First-principles data

At the r²SCAN level, TiTaCo2Si2 [Amm2] shows a longest distance from Co to its first shell of neighbours of 2.925 Å.
According to r2SCAN+rVV10, CoPtSe4 [P2/m] (+3% uniaxial strain along [010]) has a longest distance from Co to its first shell of neighbours of 2.406 Å and a mean transverse strain of -0.855 %.
According to r2SCAN+rVV10, CoTeI [Pmmn] (at 3 GPa) has a longest distance from Co to its first shell of neighbours of 2.564 Å and a change in volume of -8.649 %.
According to r²SCAN, NbCoMo4 [Cmm2] (+2.4% biaxial strain in the (001) plane) has a longest distance from Co to its first shell of neighbours of 2.877 Å and a strain normal to the (001) plane of -2.344 %.
According to PBEsol, Co2Fe [C2/c] (+2.4% uniaxial strain along [010]) has a longest distance from Co to its first shell of neighbours of 2.560 Å and a mean transverse strain of -0.813 %.
At the r²SCAN level, Ca3CoC4 [C2/m] (-0.5% biaxial strain in the (100) plane) shows a longest distance from Co to its first shell of neighbours of 1.800 Å and a strain normal to the (100) plane of 0.539 %.
According to r²SCAN, Ru2Co2Ni [P2/m] (-3% biaxial strain in the (001) plane) has a longest distance from Co to its first shell of neighbours of 2.642 Å and a strain normal to the (001) plane of 1.849 %.
At the r²SCAN level, RuCoAl [Cmcm] (+1.6% biaxial strain in the (001) plane) shows a longest distance from Co to its first shell of neighbours of 2.999 Å and a strain normal to the (001) plane of -0.925 %.
At the r²SCAN level, CoBiS [Pmn21] (+1.5% biaxial strain in the (010) plane) shows a longest distance from Co to its first shell of neighbours of 2.588 Å and a strain normal to the (010) plane of -1.165 %.